Calculated properties

| compound | symmetry | case | theory | result | experiment |
|---|---|---|---|---|---|
| BaScBr5 | C2/c, no. 15 | - | HSE06 | theoretical band gap 3.80 eV | - |
| ThAlH | Cmcm, no. 63 | - | r²SCAN+rVV10 | net magnetization 0.00 μ_B/atom | - |
| Rb2HfBr6 | P-3m1, no. 164 | - | r²SCAN+rVV10 | heat of formation -1.84 eV/atom | - |
| ullmannite-type BiIrTe | - | - | rev-vdW-DF2 | net magnetization 0.00 μ_B/atom | - |
| BaPdAs2 | Cmcm, no. 63 | - | r²SCAN | heat of formation -0.93 eV/atom | - |
| Li2C6I | R3m, no. 160 | - | r²SCANh | calculated density 3.06 g/cm³ | - |
| GaSbO4 | P2/c, no. 13 | - | an optimally tuned hybrid (PBE-based, with a spin-orbit correction) | theoretical Eg^dir − Eg (optimally tuned hybrid) 0.03 eV | - |
| Ag3Sn2Sb | P63/mmc, no. 194 | - | r²SCAN | mean atomic volume 23.4 Å³/atom | - |
| rock-salt PbTe | Fm-3m | temperature: 300 | Boltzmann equation in PBEsol | directionally averaged lattice thermal conductivity κl at 300 K from the phonon BTE with PBEsol force constants 2.43 W/(m·K); lattice thermal conductivity along the least conductive direction at 300 K (BTE, PBEsol) 2.43 W/(m·K); PBEsol-BTE phonon thermal conductivity anisotropy factor (maximum/minimum) at T = 300 K 1.00; phonon ⟨Γ/ω⟩ at 300 K (PBEsol, BTE) 3.8 %; coherence fraction κC/κL at 300 K (PBEsol, BTE) 4 % | thermal conductivity 2.3 W/(m K) (altaite, 298 K) |
| demicheleite-(Br) (BiSBr) | - | - | r²SCAN+D4 | static dielectric constant ε0 37.1 | - |
| HgZn3Se4 | I-42m | - | r²SCAN | net magnetization 0.00 μ_B/atom | - |
| Ba2UO2Br2F4 | I4/mmm, no. 139 | gap: HSE06, wavelength: 318, thickness: 500 | an independent-particle absorption spectrum (r²SCAN, shifted to HSE06's gap) | theoretical blueshift of the optical absorption onset from the electronic band gap 0.05 eV; polarization anisotropy of the absorption onset 0.01 eV; absorption coefficient at 318 nm 3.53 per μm; maximum theoretical power conversion efficiency (PCE) of a solar absorber layer 500 nm thick 0.2 %; Abbe number 40.6 | - |
| Cd2BeO3 | Cmc21, no. 36 | - | HSE06 | mean atomic volume 12.1 Å³/atom | - |
| Li2CaSiO4 | Pmn21 | - | r²SCAN, of the electrons alone, at long wavelengths | refr. index 1.678; birefringence 0.011 | - |
| LiZr2Te3 | R3m | - | HSE06 | calculated density 6.55 g/cm³ | - |
| KNa2Li(SO4)2 | P3, no. 143 | - | r²SCAN | theoretical band gap 6.38 eV | - |
| LiNdTi2O6 | Pmc21 | - | r²SCAN | static dielectric constant ε0 35.4 | Li0.5Nd0.5TiO3 (alloy): static permittivity 75 (ceramic, microwave frequency) |
| PtTlAs | P213, no. 198 | - | r²SCAN | theoretical band gap 0.00 eV | - |
| BaCdTi2O6 | R3, no. 146 | - | r²SCAN | calculated density 5.99 g/cm³; energy relative to competing phases 66 meV atom⁻¹; crystal binding energy relative to isolated atoms 5.86 eV/atom | - |
| Ta2Ge | I4/mcm | element: Ta | r²SCAN+rVV10 | Vzz(Ta) 12.75 10²¹ V/m²; EFG asymmetry parameter η at Ta 0.90; CQ(¹⁸¹Ta) 977.33 MHz; max. ν_NQR(¹⁸¹Ta) 191 MHz | - |
| Tc3As7 | Im-3m, no. 229 | - | PBEsol, quasi-harmonic to first order | direction-averaged linear CTE at 300 K from PBEsol 7.2 ppm/°C; average linear thermal expansion coefficient from 300 to 1000 K calculated with PBEsol 7.7 ppm/°C; mode-averaged Grüneisen parameter at 300 K calculated with the PBEsol functional 1.48; PBEsol thermal pressure coefficient at 300 K 3.50 MPa/K | - |
| Zn2SbN3 | Imm2, no. 44 | temperature: 300 | PET-MAD, anharmonic (SCPH), on a structure that the potential relaxed and DFT didn't | static ω_min in the supercell (SCPH, ML potential, T = 300 K) 40 cm⁻¹; static ω of the softest cell-doubling phonon (T = 300 K, SCPH, ML potential) 68 cm⁻¹; SCPH anharmonicity score at 300 K computed with a machine-learned interatomic potential 0.20; SCPH phonon free energy at 300 K using a machine learning interatomic potential 38.0 meV atom⁻¹; dynamical stabilization temperature (SCPH, machine-learned potential) 0.0 K | - |
| Li2IrAl | F-43m, no. 216 | - | GGA-PBEsol | resistivity ρ at 300 K 6.3 micro-ohm cm | - |
| K2NaPO4 | I-4, no. 82 | - | r²SCAN+rVV10 | mean atomic volume 15.1 Å³/atom | - |
| SrIn3Sn2 | Cmmm, no. 65 | - | r²SCAN | spectral width of the hyperbolic region 0.00 eV; CIELAB chroma C*ab 2; color coordinate L* 90; a* value 1; CIELAB b* 2; minimum principal-axis plasma energy ħω_p,min 4.51 eV | - |
| Sr3PdGa5 | P-62m, no. 189 | - | r²SCAN, from the optical spectrum | ħω_p (Drude) 4.37 eV | - |
| In2Se3 | P31m | - | r²SCAN | calculated density 5.13 g/cm³; energy relative to competing phases 68 meV atom⁻¹; crystal binding energy relative to isolated atoms 3.10 eV/atom | In2Se3 (hexagonal): density 5.8 g/cm³ (298 K); In2Se3 (phase not stated): cohesive energy 3.05 eV per atom (heats of formation) |
| Ta4RuP | P4/mcc, no. 124 | - | isotropic Eliashberg theory in PBEsol | isotropic Migdal–Eliashberg critical temperature 14.9 K | - |
| SbSBr | Pnma | - | a calculation of effective masses (r²SCAN on HSE06+D3's structure, without spin-orbit coupling) | effective hole mass mh* along the direction of smallest mass 0.62 m_0; hole effective mass in the heaviest direction 1.29 m_0; vertical energy spacing from the valence band edge to the next band below 0.39 eV; smallest vertical gap to the next band up among states near the conduction band edge 0.00 eV; minimum energy spacing between the highest and second-highest valence bands near the band edge 0.23 eV | - |
| CaYNiH5 | Imm2 | - | r²SCAN | mean atomic volume 9.9 Å³/atom | - |
| TiO(OH)2 | Ima2, no. 46 | - | r²SCAN+D4 | calculated density 3.14 g/cm³; energy relative to competing phases 61 meV atom⁻¹ | - |
| Re2O5 | P2/m | no spin | r²SCAN | calculated density 8.61 g/cm³; DOS at the Fermi level 0.239 per eV per atom | Re2O5 (tetragonal): density 7 g/cm³ |